Formula, Symmetry, System, Method, Result
SrIr2Ga9, P6/mmm, 193Ir Mössbauer spectrum, DFT (r2SCAN), isomer shift at Ir nuclei with respect to a metallic Ir absorber 0.28 mm/s
Ba₂F₈Ir, C2/m, Mössbauer signal from 193Ir nuclei, DFT (r2SCAN), isomer shift at Ir nuclei with respect to a metallic Ir absorber -1.78 mm/s
Y3IrAg, Fmmm, 193Ir Mössbauer spectrum, DFT (r2SCAN), isomer shift at Ir nuclei with respect to a metallic Ir absorber 2.03 mm/s
Ag₃Ir₂LiO₆, C2/m, Mössbauer signal from 193Ir nuclei, DFT (r2SCAN), isomer shift at Ir nuclei with respect to a metallic Ir absorber -1.00 mm/s
La4RhIrAu2, P2/m, 193Ir Mössbauer spectrum, DFT (r2SCAN), isomer shift at Ir nuclei with respect to a metallic Ir absorber 3.67 mm/s
Hf₂IrRu, Cmcm, Mössbauer signal from 193Ir nuclei, DFT (r2SCAN), isomer shift at Ir nuclei with respect to a metallic Ir absorber 1.82 mm/s
CeGeIr, Pnma, Mössbauer signal from 193Ir nuclei, DFT (r2SCAN), isomer shift at Ir nuclei with respect to a metallic Ir absorber 0.76 mm/s
RhIrPd, Pmmn, 193Ir Mössbauer spectrum, DFT (r2SCAN), isomer shift at Ir nuclei with respect to a metallic Ir absorber 0.39 mm/s
IrMo₄Nb₅, P4/mmm, Mössbauer signal from 193Ir nuclei, DFT (r2SCAN), isomer shift at Ir nuclei with respect to a metallic Ir absorber 1.47 mm/s
Ga₃Ir₂Sc, Cmcm, Mössbauer signal from 193Ir nuclei, DFT (r2SCAN), isomer shift at Ir nuclei with respect to a metallic Ir absorber 0.02 mm/s
CoIrO₆Sr, P312, Mössbauer signal from 193Ir nuclei, DFT (r2SCAN), isomer shift at Ir nuclei with respect to a metallic Ir absorber 1.25 mm/s
La6RhIrIn2, R-3, 193Ir Mössbauer spectrum, DFT (r2SCAN), isomer shift at Ir nuclei with respect to a metallic Ir absorber 3.94 mm/s
Li2MnIrO6, C2, 193Ir Mössbauer spectrum, DFT (r2SCAN), isomer shift at Ir nuclei with respect to a metallic Ir absorber 0.79 mm/s
BaIrSr₄, C2/c, Mössbauer signal from 193Ir nuclei, DFT (r2SCAN), isomer shift at Ir nuclei with respect to a metallic Ir absorber 2.98 mm/s
CuIrLa₂, P4/mmm, Mössbauer signal from 193Ir nuclei, DFT (r2SCAN), isomer shift at Ir nuclei with respect to a metallic Ir absorber 2.24 mm/s
LaIrCuSi2, I-4m2, 193Ir Mössbauer spectrum, DFT (r2SCAN), isomer shift at Ir nuclei with respect to a metallic Ir absorber 0.41 mm/s
IrMgNbNi, F-43m, Mössbauer signal from 193Ir nuclei, DFT (r2SCAN), isomer shift at Ir nuclei with respect to a metallic Ir absorber 1.73 mm/s
AlIrV₆, Pm-3, Mössbauer signal from 193Ir nuclei, DFT (r2SCAN), isomer shift at Ir nuclei with respect to a metallic Ir absorber 2.46 mm/s; quadrupole splitting (QS) at the Ir site 0.00 mm/s
CrIr₂Ni₈, C2/m, Mössbauer signal from 193Ir nuclei, DFT (r2SCAN), isomer shift at Ir nuclei with respect to a metallic Ir absorber 0.86 mm/s
NiIrCl6, P-31c, 193Ir Mössbauer spectrum, r2SCAN+rVV10, isomer shift at Ir nuclei with respect to a metallic Ir absorber -1.16 mm/s
BaIr₂Si₂, Fddd, Mössbauer signal from 193Ir nuclei, DFT (r2SCAN), isomer shift at Ir nuclei with respect to a metallic Ir absorber 0.40 mm/s
Ir₂Ni₃Rh₄, C2/m, Mössbauer signal from 193Ir nuclei, DFT (r2SCAN), isomer shift at Ir nuclei with respect to a metallic Ir absorber 0.72 mm/s
IrRu, P-6m2, Mössbauer signal from 193Ir nuclei, DFT (r2SCAN), isomer shift at Ir nuclei with respect to a metallic Ir absorber 0.55 mm/s
MgZr3NiIr2Al2, Amm2, 193Ir Mössbauer spectrum, DFT (r2SCAN), isomer shift at Ir nuclei with respect to a metallic Ir absorber 2.08 mm/s